Calculated properties

* L12 Fe3Ga [Pm-3m], +1.5% uniaxial strain along [111], other dimensions held: HISS (remark: doubtful: the cells may be in different spin or electronic states, so their differences needn't come from the stated change) density of states within about 0.2 eV of the Fermi level 0.363 states/eV per atom, spin polarisation near the Fermi level -34.70 %, largest spin moment on one atom 2.960 μB [lab value: unstrained Fe3Ga (Fm-3m): ordered moment 2.18 μB (for Fe, 298 K, site D)]
* La4PdAg3 [Pmm2, #25], (001) biaxial strain, ε = +1.5%: r2SCAN+SOC density of states within about 0.2 eV of the Fermi level 0.902 states/eV per atom
* CuCN2 [R-3m, #166]: PBEsol density of states within about 0.2 eV of the Fermi level 0.488 states/eV per atom, mean Fermi velocity 3.895 10⁵ m/s
* YAlC [Cmcm, #63]: r2SCAN density of states within about 0.2 eV of the Fermi level 0.125 states/eV per atom
* Zr4CN3 [Cmmm]: WC density of states within about 0.2 eV of the Fermi level 0.300 states/eV per atom
* SrTaO3 [I4/mcm, #140], [110] axis strained by +1.5%, remaining dimensions unchanged: WC density of states within about 0.2 eV of the Fermi level 0.244 states/eV per atom
* HfZr2PtAu2Al3 [Amm2], -4.5% biaxial strain in the (001) plane: r2SCAN density of states within about 0.2 eV of the Fermi level 0.309 states/eV per atom, energy relative to the unstrained cell 64.29 meV/atom, mean in-plane stress, positive in tension -13.03 GPa
* RhZn2Ga [P2_1/m, #11], (001) biaxial strain, ε = +0.5%: r2SCAN density of states within about 0.2 eV of the Fermi level 0.360 states/eV per atom, energy relative to the unstrained cell 0.465 meV/atom, mean in-plane stress, positive in tension 1.211 GPa